DFT results

β-molybdenum disilicide, Ca_Mo defect, site fraction 1/9
functional: DFT-r2SCAN
cell parameter a: 4.675 Å
c-axis lattice parameter: 6.567 Å
average of the 10 shortest interatomic distances from the doping site: 2.717 Å
change in cell volume per atom: 3.675 %

8H-zinc sulphide, I_S defect (site 1 of 4), site fraction 1/32
functional: DFT-r2SCAN
cell parameter a: 3.826 Å
c-axis lattice parameter: 25.11 Å
average of the 4 shortest interatomic distances from the doping site: 2.864 Å
change in cell volume per atom: 1.625 %